With r²SCAN, we obtain for cubic ordered K0.25Li0.75 in Fm-3m a cell volume per atom of 33 Å^3/atom.

Calculations on tetragonal MoCoNiSi6 in I4mm with GGA-PBE yield a cell volume per atom of 14 Å^3/atom.